Simulation summary

formula & symmetry & functional & result \\
\hline
tetragonal Sc$_2$Rb$_2$Sb$_2$S & I4/mmm, No. 139 & r2SCAN+rVV10 & average partial charge on rubidium by Bader partitioning 0.73 e; average partial charge on scandium by Bader partitioning 1.64 e; average partial charge on antimony by Bader partitioning -1.64 e; average partial charge on sulfur by Bader partitioning -1.47 e \\
tetragonal Sn$_2$Ir$_2$La & P4/nmm, No. 129 & r2SCAN meta-GGA & average partial charge on lanthanum by Bader partitioning 1.65 e; average partial charge on iridium by Bader partitioning -1.32 e; average partial charge on tin by Bader partitioning 0.49 e \\